DFT results

## monoclinic HfO$_{2}$, point defect Ru$_\text{Hf}$, total spin moment of 3 μB in the +1 charge state and 2 μB in the 0 charge state
hybrid DFT (HSE06) results
remark: such values missed their lab check
free-to-bound emission linewidth at 0 K (electron capture in charge state +1): 0.51 eV